First-principles data

| crystal | system | method | remark | result |
|---|---|---|---|---|
| bare (110) face of tungsten | tris(dimethylamino)silane adsorbed on a full inhibitor layer of butanethiol (bound by BuSH → C4H9S* + ½ H2; 6.1 per nm²), less one molecule per cell,, lateral cell area 1.48 nm², under 10 Pa of gas | transition-state theory on rev-vdW-DF2//r2SCAN+rVV10 | not checked against measurements; the reference layer relaxed to a lower form; with estimated vibrations | log10 θeq of the intact molecule at 250 °C, neglecting reactions -10.4 |
| a-SiO₂ (4.1 OH/nm²) | reaction C6H15Si* + H2O → C6H16OSi + H* at a full inhibitor layer of butyl(dimethylamino)dimethylsilane (bound by SiMe2(nBu)(NMe2) + H* → SiC6H15* + C2H7N; 2.1 per nm²), lateral cell area 1.45 nm², under 10 Pa of gas | transition-state theory on optB88-vdW//r2SCAN+rVV10 | r2SCAN+rVV10 missed its lab check on layers' densities and losses; a higher saddle may lie on the way; one patch of a glass that a learned potential made; the slab has a lower form | Arrhenius activation energy Ea with the adsorbed state as initial state, T = 250 °C 1.36 eV; log10 of the first-order rate constant for reaction of the adsorbed species, in s⁻¹, at 250 °C -0.7; log10 of the rate constant of the reverse reaction in s⁻¹ at 250 °C 0.7; lg of the reactive collision probability at the surface at 250 °C -13.7 |